diffusion of the Ni self-interstitial along the Σ3 (112)[1-10] symmetric tilt grain boundary in CsCl-type NiAl; r2SCAN (remark: not checked against measurements); point-defect segregation energy from bulk NiAl (negative if exothermic): -1.19 eV